First-principles data

* Ta2W2Co [I4/mmm]: DFT-r2SCAN (remark: not the ground state) crystal density 16.55 g/cm3, mean nearest-neighbour (NN) spacing 2.702 Å, unit cell dimension a 3.166 Å, length of lattice vector c 15.78 Å, average nearest-neighbor distance at the 8-coordinate Co site 2.694 Å
* AgSnSb [F-43m], [001] axis strained uniaxially by +0.75%: DFT-r2SCAN strain-induced change in total energy 0.250 meV/atom, uniaxial normal stress (compression negative) 0.406 GPa
* BeAg2TiSe4 [I-4], pressure: 2 GPa: DFT-PBEsol volume per atom 21.9 Å³/atom
* Rb2BaSnI6 [R3]: rev-vdW-DF2 ΔHf -1.56 eV/atom